Cd4Ni2O7 (Cmce, #64)
functional: PBE+U
maximum local spin moment: 1.420 μB